SiO2 on (110)-oriented Si, Si atom (bonded to 4 O at 1.58 to 1.74 Å; 2.3 Å from the defect's centre; 2.4 Å into the amorphous SiO2 from the interface) at interstitial H (charge +1; 1.3 Å into the amorphous SiO2 from the interface) in a stack; HSE06 ΔSCF (remark: atoms' shifts narrowly missed their lab check; one small model of the interface; the frozen core made Si's shifts 12% too large in test molecules); EB(Si 2p, with defect) − EB(Si 2p, same atom without defect) 1.32 eV